Computed values

crystal	system	method	remark	result
low-density a-InGaZnO4 model with ρ = 5.24 g·cm⁻³	O atom (bonded to 4 In; 2.85 Å from the defect) at interstitial H (charge -1; as H on metal; nearest metals Ga at 1.6 Å, Zn at 1.7 Å, In at 3.3 Å, Ga at 3.4 Å and In at 3.4 Å)	r2SCAN	such values missed their lab check; a learned potential made the glass; usually not the lowest form at this charge	¹⁷O quadrupolar coupling constant C_Q 2.02 MHz; quadrupolar asymmetry 0.79
methylated amorphous SiO2 (a model of SiOCH), with 2.8 Si-CH3 and 1.4 OH per nm²	reaction O-H* + SnCl4 → O-SnCl3* + HCl, 1.45 nm² cell	HSE06-D3(BJ)//r2SCAN+rVV10	not checked against measurements; one patch of a glass that a learned potential made; the slab may have a lower form	energy of the adsorbed products relative to the separated reactants -0.15 eV; ΔE_rxn (separated reactants → separated products) 0.19 eV; product desorption energy 0.35 eV